DFT results

Gd2NCl3 [Pbcn, no. 60], (110) slab, half a plane of Cl termination above Cl, pattern: 1 of 2 that end so | r2SCAN meta-GGA | surface energy γ: 0.34 J m-2
SrY2O4 [Cmcm], (130) surface, ending in SrO over 2 O | r2SCAN meta-GGA | surface energy γ: 0.95 J m-2
Y6FeSb2 [P-62m, no. 189], (10-10) slab, Y termination above Sb and Y | r2SCAN+rVV10 | surface energy γ: 1.04 J m-2
ThSi2-type YSi2, (001) slab, Si termination above Y | r2SCAN meta-GGA | surface energy γ: 0.85 J m-2
BaPdSi3 [I4mm, no. 107], (100) slab, BaPdSi3 termination above BaPdSi3 | r2SCAN meta-GGA | surface energy γ: 0.78 J m-2
SbSiTe3 [R-3, no. 148], (10-17) slab, Te termination above Te (out of SiTe), Si (out of SiTe), Sb, Te and Te | r2SCAN+rVV10 | surface energy γ: 0.28 J m-2
Y6PtSe5 [C2/m, no. 12], (010) slab, Se termination above Se and 2 Y | r2SCAN meta-GGA | surface energy γ: 0.88 J m-2
BaIr2P2 [I4/mmm, no. 139], (001) slab, half a plane of Ba termination above P | r2SCAN meta-GGA | surface energy γ: 0.67 J m-2
DyCo(CN)6 [P6_3/mmc, no. 194], (10-10) slab, 2 N termination above Dy | r2SCAN meta-GGA | surface energy γ: 0.69 J m-2
TlAlI4 [P2_1/c, no. 14], (100) slab, 2 I termination above Tl | r2SCAN+rVV10 | surface energy γ: 0.14 J m-2
YbSb2S4 [Pnma], (001) surface, ending in Sb over S and S | r2SCAN meta-GGA | surface energy γ: 0.17 J m-2
LaMg2Ni9 [R-3m, no. 166], (01-12) slab, 3 Ni termination above Mg | r2SCAN meta-GGA | surface energy γ: 1.85 J m-2